Calculated properties

[DFT (r2SCAN)] cubic perovskite BaNbO3, neutral O vacancy, O-rich: unrelaxed formation energy = 6.82 eV, change of net moment = 0.0 μB
[r²SCAN+U] ZnCoF6 (0001) surface in #148, terminated by a half-occupied layer of Zn, with 3 F beneath: surface energy = 0.48 J/m²